Calculated properties

Q: What does transition-state theory on optB88-vdW//r2SCAN+rVV10 give for the reaction O-H* + Hf(NMe2)4 → O-Hf(NMe2)3* + HNMe2 (Hf(NMe2)4 = tetrakis(dimethylamido)hafnium) at a full inhibitor layer of trimethoxy(phenyl)silane (bound by SiPh(OMe)3 + H* → SiC8H11O2* + CH4O; 2.1 per nm²) on amorphous SiO2 with 4.1 OH per nm² (1.45 nm² cell, gas at 10 Pa) (remark: not checked against measurements; one patch of a glass that a learned potential made; the slab has a lower form; the top may be a constrained point on the way into the layer; with estimated vibrations)?
A: The log10 of the net rate per site in s⁻¹ at 150 °C, ignoring competing reactions is -2.4, the log10 of the net rate per site in s⁻¹ at 250 °C, ignoring competing reactions is -3.3 and the log10 of the net rate per site in s⁻¹ at 350 °C, ignoring competing reactions is -3.8.

Q: What does transition-state theory on HSE06-D3(BJ)//r2SCAN+rVV10 give for the reaction Ru(chd)(CO)3 → Ru(chd)(CO)2* + CO (Ru(chd)(CO)3 = tricarbonyl(1,3-cyclohexadiene)ruthenium) on β-Si3N4(0001) with 6.0 OH/nm² and 6.0 NH/nm² (A = 1.50 nm², P = 10 Pa) (remark: r2SCAN+rVV10 missed its lab check on sticking probabilities; the slab has a lower form)?
A: The log10 of the net rate per site in s⁻¹ at 150 °C, ignoring competing reactions is -12.2, the log10 of the net rate per site in s⁻¹ at 250 °C, ignoring competing reactions is -10.1, the log10 of the net rate per site in s⁻¹ at 350 °C, ignoring competing reactions is -8.6 and the log10 of the net rate per site in s⁻¹ at 450 °C, ignoring competing reactions is -7.5.

Q: What does transition-state theory on rev-vdW-DF2//r2SCAN+rVV10 give for the reaction [C2H3O2]* + Mo(PhEt)2 → [C2H3O2]Mo(PhEt)* + PhEt (Mo(PhEt)2 = bis(ethylbenzene)molybdenum) at a full inhibitor layer of acetic acid (bound by AcOH + OH* → C2H3O2* + H2O; 5.4 per nm²) on amorphous Al2O3 surface bearing 7.2 OH groups per nm² (A = 1.11 nm², P = 10 Pa) (remark: not checked against measurements; an unconfirmed saddle; one patch of a glass that a learned potential made; the reference layer relaxed to a lower form; the slab has a lower form; with estimated vibrations)?
A: The log10 of the net rate per site in s⁻¹ at 150 °C, ignoring competing reactions is -12.0, the log10 of the net rate per site in s⁻¹ at 250 °C, ignoring competing reactions is -9.9 and the log10 of the net rate per site in s⁻¹ at 350 °C, ignoring competing reactions is -8.5.

Task: estimate the transition-state theory on rev-vdW-DF2//r2SCAN+rVV10 result for the reaction [C3H7O]* + Hf(NMe2)4 → NMe2* + [C3H7O]Hf(NMe2)3 (Hf(NMe2)4 = tetrakis(dimethylamido)hafnium) at a full inhibitor layer of isopropanol (bound by iPrOH → C3H7O* + ½ H2; 3.8 per nm²) on clean ruthenium (0001) surface (A = 1.57 nm², P = 10 Pa) (remark: not checked against measurements; from a constrained structure, not a true saddle; the separated products may be too high; the top may be a constrained point on the way into the layer; with estimated vibrations).
Answer: log10 of the net rate per site in s⁻¹ at 150 °C, ignoring competing reactions -17.3, log10 of the net rate per site in s⁻¹ at 250 °C, ignoring competing reactions -15.3 and log10 of the net rate per site in s⁻¹ at 350 °C, ignoring competing reactions -13.9